| Crystal | System | Method | Remark | Mean optical permittivity |
|---|---|---|---|---|
| polar Pca2₁ phase of Hf0.5Zr0.5O2 with 6.25 cat.% Mg and 12.5 cat.% Nb | unstressed, disorder represented by a single Hf13Zr13Nb4Mg2O64 quasirandom cell | PBEsol | not checked against measurements | 5.47 |
| tetragonal (P42/nmc) HfO2 with Se on 3.12% of the anion sites | Hf32O62Se2 cell at its equilibrium lattice parameters | HSE06 | not checked against measurements; the tetragonal cell is distorted, and is tetragonal only on average | 4.55 |
| polar orthorhombic (Pca21) ZrO2 with Nd on 6.25% of the cation sites and compensating vacancies on 1.56% of the O sites | (111)-oriented film at -2% biaxial strain, single Zr30Nd2O63 special quasirandom structure | r2SCAN+rVV10 | not checked against measurements | 4.99 |
| Pca21 ZrO2 with N replacing 3.12% of the anions and Cl replacing 3.12% of the anions | Zr32O60N2Cl2 cell at its equilibrium lattice parameters | r²SCAN | not checked against measurements | 5.19 |